With DFT (PBEsol), we obtain for InSnBi [P3m1] a formation energy of 0.03 eV per atom.

Calculations on Mg2YCu9 [R-3m] with LAK (remark: doubtful: it includes the strain energy of another functional's geometry) yield a formation energy of -0.12 eV per atom.

Calculations on Sr5CaZn6 [Cmmm] with AM05 yield a formation energy of -0.02 eV per atom.

Calculations on KNa3O2 [Imma] with HSE06 hybrid DFT yield a formation energy of -1.09 eV per atom.